TiC (space group Fm-3m), (210) surface, 15.5 Å slab, with a stepped cut in a cell of 4.33 × 9.68 Å, on one of the slab's two faces, for the Ti atom 0.26 Å below the outermost atom by r2SCAN (remark: may depend on the slab's thickness) => Bader charge 1.63 e, shortest Ti-C distance 1.955 Å
FeAl (space group Pm-3m), (111) surface, 16.4 Å slab, with a stepped cut in a cell of 4.02 × 6.96 Å, for the outermost Fe atom by r2SCAN (remark: a lower, probably false magnetic state was set aside) => Bader charge -1.12 e, shortest Fe-Al distance 2.19 Å
Ti2N (space group P42/mnm), (1 0 0)-oriented surface, anti-rutile-type structure, 19.7 Å slab, with a stepped cut in a cell of 3.02 × 9.87 Å, on one of the slab's two faces, for the N atom 1.48 Å below the outermost atom by r2SCAN (remark: r2SCAN probably overstates the clean faces' magnetism) => Bader charge -2.07 e, shortest N-Ti distance 2.024 Å, atomic magnetic moment 0.02 μB
ZnTe (space group F-43m), (111) surface, 21.2 Å slab, with a stepped cut in a cell of 8.65 × 8.65 Å at 60°, on one of the slab's two faces, for the Zn atom 0.71 Å below the outermost atom by r2SCAN (remark: may depend on the slab's thickness) => Bader charge 0.52 e, shortest Zn-Te distance 2.614 Å
CuZn (space group Pm-3m), (1 1 1)-oriented surface, 16.9 Å slab, with a stepped cut in a cell of 4.13 × 7.15 Å, for the Zn atom 0.30 Å below the outermost atom by r2SCAN (remark: may depend on the slab's thickness) => Bader charge 0.17 e, shortest Zn-Cu distance 2.468 Å
CoAl (space group Pm-3m), (111) surface, 16.3 Å slab, with a stepped cut in a cell of 3.99 × 6.91 Å, for the Co atom 1.45 Å below the outermost atom by r2SCAN => Bader charge -2.28 e, shortest Co-Al distance 2.383 Å
TaAl3 (space group I4/mmm), (1 1 0)-oriented surface, D022 structure, 16.3 Å slab, with a stepped cut in a cell of 5.42 × 8.50 Å, for the outermost Al atom by r2SCAN => Bader charge 0.20 e, shortest Al-Al distance 2.616 Å
AlN (space group F-43m), (1 0 0)-oriented surface, 19.7 Å slab, with a stepped cut in a cell of 6.18 × 6.18 Å, for the outermost Al atom by r2SCAN (remark: may depend on the slab's thickness) => Bader charge 2.34 e, shortest Al-N distance 1.78 Å